PtNbHfS6 [P3m1, trigonal], neutral interstitial Pt (Pt_i), vs. pure elements, 36 atoms/cell; SevenNet-0 (machine-learned potential) (remark: doubtful: it includes the strain energy of another functional's geometry); E_f 0.38 eV
SnAlBaH(11-20) slab [P3m1, trigonal], 11.4 Å thin film; HSE; ionization potential 4.02 eV